Computed values

Calculations on a C–C defect pair (C<sub>O</sub>–C<sub>O</sub>) in alpha-Al<sub>2</sub>O<sub>3</sub> (charge 0, spin 1, about C1 symmetry, nucleus: Al with 5 O at 1.87 to 2.02 Å and 1 C at 1.97 Å, 2.78 Å from the atom with the most spin) with hybrid DFT (HSE06) (remark: the isotropic part lacks core polarization) yield a principal ²⁷Al hyperfine value (smallest in size) of 85.3 MHz, a principal ²⁷Al hyperfine value (middle in size) of 85.7 MHz and a principal ²⁷Al hyperfine value (largest in size) of 103 MHz.
With hybrid DFT (HSE06), we obtain for a Be–Zr defect pair (Be<sub>Al</sub>–Zr<sub>Al</sub>) in wurtzite AlN in No. 186 (charge +1, spin 1/2, about C1 symmetry, nucleus: Al with 4 N at 1.87 to 1.90 Å, 1.89 Å from the atom with the most spin, the lower in isotropic coupling's size of 2 such) (remark: the isotropic part lacks core polarization) a principal ²⁷Al hyperfine value (smallest in size) of -25.3 MHz, a principal ²⁷Al hyperfine value (middle in size) of -28.1 MHz and a principal ²⁷Al hyperfine value (largest in size) of -28.8 MHz.